First-principles data

Crystal	Symmetry	Case	Functional	Remark	Result
ordered Ba$_{0.5}$Sr$_{0.5}$Cd$_{2}$P$_{2}$	C2/m	-	GGA-PBEsol	-	hole mass (harmonic mean over directions) 0.162 m_e; shear modulus (Hill average) 35.59 GPa; Young's modulus (Hill average) 88.96 GPa; highest zone-centre vibration of the computed cell 282.7 cm⁻¹; energy of mixing from BaCd2P2 and SrCd2P2 in the P-3m1 structure 4.668 meV/atom; Poisson's ratio (Hill average) 0.250
WMoSe4	Pmma	sheet, 4 layers	r²SCAN+rVV10	-	hole mass (harmonic mean over directions) 0.825 m_e
ordered In$_{0.75}$Ga$_{0.25}$AlO$_{3}$	R3	-	GGA-PBEsol	-	hole mass (harmonic mean over directions) 2.527 m_e
KO3Br	R3m	-	LDA	-	hole mass (harmonic mean over directions) 1.059 m_e
ScInN2	R-3m	-	r²SCAN	-	hole mass (harmonic mean over directions) 0.431 m_e
ordered GeSb$_{2}$Se$_{1.5}$Te$_{2.5}$	Cm	-	rev-vdW-DF2	-	hole mass (harmonic mean over directions) 0.141 m_e
PbRb$_{4}$Cl$_{6}$	R-3c	-	GGA-PBE	-	hole mass (harmonic mean over directions) 3.342 m_e
ordered W$_{0.75}$Mo$_{0.25}$Se$_{1.25}$S$_{0.25}$Te$_{0.5}$	Pm	-	r²SCAN+D3(BJ)	-	hole mass (harmonic mean over directions) 0.982 m_e; energy of mixing from W3MoS6Te2 and W3MoSe6Te2 in the Pm structure 6.049 meV/atom
HfZrGeTiO$_{8}$	I-4	-	r²SCAN	-	hole mass (harmonic mean over directions) 2.041 m_e
BaSrZrTiO6	Pmmm	-	rSCAN	-	hole mass (harmonic mean over directions) 1.280 m_e
TiSiC$_{2}$	P6$_{3}$mc	-	GGA-PBE	doubtful	hole mass (harmonic mean over directions) 1.616 m_e
2H-WS2	P63/mmc	sheet, 2 layers	rev-vdW-DF2	-	hole mass (harmonic mean over directions) 1.016 m_e
InGaAl2O6	R3	-	PBE+D3(BJ)	doubtful	hole mass (harmonic mean over directions) 2.034 m_e
ordered BiBr$_{1.5}$I$_{1.5}$	Cm	freestanding sheet, 2-layer stack	PBE+D3(BJ)	-	hole mass (harmonic mean over directions) 1.661 m_e
Ge2SSe	P21/m	sheet, 1 layer	LDA	-	hole mass (harmonic mean over directions) 0.300 m_e
Sn$_{2}$PbCaCs$_{4}$Br$_{12}$	I4/mmm	-	AM05	-	hole mass (harmonic mean over directions) 0.174 m_e
ordered K$_{0.5}$Rb$_{0.5}$SrCl$_{3}$	Cmmm	-	PBE+D3(BJ)+SOC	doubtful	hole mass (harmonic mean over directions) 1.706 m_e
Hf4ZrSe10	C2/m	sheet, 1 layer	rev-vdW-DF2	-	hole mass (harmonic mean over directions) 0.175 m_e
YGaAlN3	P21	-	rev-vdW-DF2	-	hole mass (harmonic mean over directions) 1.371 m_e
Al$_{3}$YP$_{2}$N$_{2}$	Cm	-	SCAN	-	hole mass (harmonic mean over directions) 0.535 m_e
As$_{2}$Se$_{3}$	P2$_{1}$/c	freestanding sheet, 3-layer stack	r²SCAN	-	hole mass (harmonic mean over directions) 0.381 m_e
β-GaAlO$_{3}$	-	-	BLYP	-	hole mass (harmonic mean over directions) 4.059 m_e
Ag$_{2}$Li$_{2}$NaF$_{5}$	Imm2	-	vdW-DF	doubtful	hole mass (harmonic mean over directions) 2.646 m_e
Sn$_{3}$Se$_{2}$S$_{4}$	P-1	-	LDA	-	hole mass (harmonic mean over directions) 0.619 m_e
2H-CdI$_{2}$	P-3m1	freestanding sheet, 4-layer stack	LAK	-	hole mass (harmonic mean over directions) 0.613 m_e
BiSbTe$_{3}$	R3m	freestanding sheet, 1-layer slab	LDA	-	hole mass (harmonic mean over directions) 0.350 m_e
ordered Ga$_{0.4}$Al$_{0.6}$P$_{0.4}$As$_{0.6}$	Imm2	-	GGA-PBE	-	hole mass (harmonic mean over directions) 0.336 m_e
BaSrCu4O4	I-4m2	-	GGA-PBEsol	-	hole mass (harmonic mean over directions) 1.375 m_e
LiNaCO$_{3}$	C2/m	-	r²SCAN+D3(BJ)	doubtful	hole mass (harmonic mean over directions) 2.451 m_e
ordered InSe$_{0.75}$S$_{0.25}$	C2/m	freestanding sheet, 2-layer stack	PBE+D3(BJ)	-	hole mass (harmonic mean over directions) 2.721 m_e
ordered Cd$_{0.5}$Zn$_{0.5}$ClBr	Cm	freestanding sheet, 1-layer slab	PBE+D3(BJ)	-	hole mass (harmonic mean over directions) 0.902 m_e
2H-WSSe	-	freestanding sheet, 2-layer stack	r²SCAN+rVV10	-	hole mass (harmonic mean over directions) 1.226 m_e